Computed values

Within r2SCAN+D3(BJ)-ATM, Be₃Ba₃AsP₂H₃ (R3) is found to have a static dielectric constant κ of 14.

Fr3ScF6 (I4/m) was studied in PBEsol, where its static dielectric constant κ equals 11.

NaAlSe2 (I-42d) was studied in N12, where its static dielectric constant κ equals 8.

NaC₂O₂ (C2/m) was studied in PBEsol, where its static dielectric constant κ equals 6.